Computed values

| Compound | Case | Method | Remark | E_f from the H-passivated site, q = +1 [eV] | E_f from the H-passivated site, q = 0 [eV] | E_f from the H-passivated site, q = -1 [eV] |
|---|---|---|---|---|---|---|
| C_3≡C• centre near the SiO2/diamond(111) interface | 0.9 Å into the diamond from interface 1, Fermi level at the VBM of diamond, against H2 molecules | r2SCAN meta-GGA | one site in one model; not checked against measurements | 2.54 | 2.14 | 4.79 |